Compound  Symmetry  Method  Calculated VBM–CBM gap [eV]  lab value
triclinic Y$_8$AlSi$_2$O$_{16}$(AsO$_4$)  P1, no. 1  hybrid DFT (HSE06)  5.7  -
trigonal Li$_{23}$N$_8$H  P3m1, no. 156  hybrid DFT (HSE06)  2.5  -
monoclinic Al$_4$SnO$_8$  C2/m, no. 12  DFT (r2SCAN)  3.9  -
AgCu2NbSe4  P-42m  DFT (r2SCAN)  1.4  -
trigonal W$_4$Sb$_3$As$_3$Se$_8$  P3, no. 143  HSE06+D3  0.8  -
hexagonal Ca$_3$CrN$_3$  P6$_3$/m, no. 176  hybrid DFT (HSE06)  0.0  -
Zn$_2$SiO$_4$-II  -  DD-r2SCANH with spin-orbit coupling  6.4  Zn2SiO4 (willemite, R-3): band gap 5.4 eV
monoclinic Os$_4$ZnAl$_6$Si  C2, no. 5  DD-r2SCANH with spin-orbit coupling  0.8  -